Calculated properties

According to GGA-PBEsol, fcc VH₂ has a near-Fermi-level density of states (DOS, window half-width ≈ 0.4 eV) of 0.480 states/eV per atom and a maximum zone-centre phonon frequency ω_max of the modelled cell of 1454 cm-1.